1. two-atom system of uncharged Ba and Lu in free space, lowest electronic state found, classical scattering, repulsive part of the potential, vs. center-of-mass energy: scalar-relativistic CCSD(T) (remark: not checked against measurements; less sure, as one determinant describes the pair poorly) elastic momentum-transfer cross section Q_m at 100 eV 5.90 Å², elastic momentum-transfer cross section Q_m at 300 eV 3.72 Å², elastic momentum-transfer cross section Q_m at 1000 eV 2.11 Å²
2. two-atom system of uncharged F and Br in free space, lowest electronic state found, classical scattering, repulsive part of the potential, vs. center-of-mass energy: scalar-relativistic CCSD(T) (remark: not checked against measurements) elastic momentum-transfer cross section Q_m at 100 eV 2.61 Å², elastic momentum-transfer cross section Q_m at 300 eV 1.61 Å², elastic momentum-transfer cross section Q_m at 1000 eV 0.774 Å², elastic momentum-transfer cross section Q_m at 3000 eV 0.348 Å²